{"formula": "bare Co(0001) surface", "case": "surface Co atom (bonded to 9 Co, and to Cl of the adsorbate; level with the adsorbate-free surface's top heavy atom; one of 8 alike) beside reacted WCl6 (split into Cl4W (on Co) and 2 × Cl (on Co)), coverage 1.19 per nm²", "xc": "RPBE ΔSCF on r2SCAN+rVV10 geometries", "remark": "its lab check passed, but had no case like this; its calibration, in a metal, may not carry over; other products may be lower; about the mean of a spin-split line", "Co 2p3/2 binding energy (referenced to the Fermi level, calibrated to one measured line) [eV]": 778.04}